Simulation summary

Formula & Space group & Functional & Remark & Maximum zone-center phonon frequency (no LO-TO splitting) [cm⁻¹] \\
\hline
BaAgGa3 & I4mm & PET-OMat-S (machine-learned potential) & without LO-TO splitting & 148 \\
Mg4La2PtPd & Amm2 & SevenNet-0 (machine-learned potential) & without LO-TO splitting & 217 \\
Au2CuZn4 & R-3m & DFT (PBEsol) & without LO-TO splitting & 187 \\
BaSc2As2 & I4/mmm & DFT (PBEsol) & without LO-TO splitting & 292 \\
Ga2Si2O7 & P21/c & DFT (PBEsol) & without LO-TO splitting & 1166 \\
Fe2CoNi4 & I4/mmm & DFT (PBEsol) & without LO-TO splitting & 306 \\
SrPS4 & P-1 & PET-MAD-S 1.6 (machine-learned potential) & without LO-TO splitting & 608 \\
BaIr2In5 & Immm & PET-MAD-S 1.6 (machine-learned potential) & without LO-TO splitting & 238 \\
CoPt3Ni3 & R3m & EAM (force field) & without LO-TO splitting & 286 \\
CrFe5Ni6 & C2/m & DFT (PBEsol) & doubtful; without LO-TO splitting & 293 \\
CsScS2 & P63/mmc & PET-OMAD-S (machine-learned potential) & without LO-TO splitting & 358 \\
Y2ScZr3N6 & C2/m & DFT (PBEsol) & without LO-TO splitting & 569 \\
SrCuAsF & P4/nmm & DFT (PBEsol) & without LO-TO splitting & 294 \\
Nb2Mo2O11 & R-3m & rVV10 & without LO-TO splitting & 984 \\
Hf4CuZn & P4/mcc & DFT (PBEsol) & without LO-TO splitting & 286 \\
Pb2SeO4F2 & C2/c & SevenNet-0 (machine-learned potential) & without LO-TO splitting & 817 \\
Ti4TaN4 & I4/m & DFT (PBEsol) & without LO-TO splitting & 627 \\
MnFe2PdNi2 & P4mm & MACE-MPA-0 (machine-learned potential) & without LO-TO splitting & 234 \\
SrRhCoSi2 & I-4m2 & DFT (PBEsol) & without LO-TO splitting & 401 \\
W5Ir4Ni & P4/mmm & DFT (PBEsol) & without LO-TO splitting & 245 \\
Pd7GaAs2 & I4/mmm & MACE-MPA-0 (machine-learned potential) & without LO-TO splitting & 209 \\
HfSbSe4 & C2/m & rVV10 & without LO-TO splitting & 206 \\
Cr8N & P42/mnm & DFT (PBEsol) & without LO-TO splitting & 749 \\
Li2MgTiO4 & I-4m2 & DFT (PBEsol) & without LO-TO splitting & 566 \\
Ag6Al & I4/mmm & PET-MAD-S 1.6 (machine-learned potential) & without LO-TO splitting & 244 \\
Ta2W3 & P4/mmm & PET-OMAD-S (machine-learned potential) & without LO-TO splitting & 199 \\
TiV2Mn & Immm & SevenNet-0 (machine-learned potential) & doubtful: it relaxed to a cell whose proportions differ from the given one's by over 8%; without LO-TO splitting & 250 \\
Sc4ZnC2Bi & P-6m2 & MACE-MPA-0 (machine-learned potential) & without LO-TO splitting & 420 \\
IrRh2NiAl4 & R-3m & MACE-MPA-0 (machine-learned potential) & without LO-TO splitting & 327 \\
LaNiCu2 & P-1 & DFT (PBEsol) & without LO-TO splitting & 268 \\
Fe3Al5 & P4/mmm & DFT (PBEsol) & without LO-TO splitting & 441 \\
Ir5CuAl4 & P4/mmm & SevenNet-0 (machine-learned potential) & without LO-TO splitting & 390 \\